Simulation summary

Formula	System	Theory	Remark	⁶⁷Zn quadrupole coupling constant (C_Q) [MHz]
amorphous In-Zn oxide (In:Zn = 1:2)	Zn atom (bonded to 4 O; 3.20 Å from the defect) at interstitial H (charge -1; as H on metal; nearest metals Zn at 1.7 Å, Zn at 1.8 Å, In at 2.9 Å, Zn at 3.0 Å and Zn at 3.2 Å)	LAK on r2SCAN geometries	such values missed their lab check; a learned potential made the glass; usually not the lowest form at this charge	45.3